| formula | space group | method | bulk modulus B [GPa] | experimental value |
|---|---|---|---|---|
| InNb2C MAX phase | - | DFT-r2SCAN | 169 | - |
| Ba3Al3N5 | P-1 | DFT-r2SCAN | 102 | - |
| LiCdGe | P21/c | DFT-r2SCAN | 40 | - |
| Ba3Mo2O9 | R-3c | DFT-r2SCAN | 77 | - |
| YFe5Al7 | Imm2 | DFT-r2SCAN | 120 | - |
| Y16CoSi31 | Fmm2 | DFT-r2SCAN | 91 | - |
| Be5Te3Se2 | C2 | DFT-r2SCAN | 66 | - |
| antifluorite SnMg2 | Fm-3m | DFT-r2SCAN | 46 | bulk modulus = 41 GPa |
| La2SbH3 | P-3m1 | DFT-r2SCAN | 64 | - |
| C6H4SBr2 | P21/c | r2SCAN+rVV10 | 11 | - |
| YTiNbO6 | Pna21 | r2SCAN+U | 189 | - |
| In3IrSc4 | P4/mmm | DFT-PBEsol | 86 | - |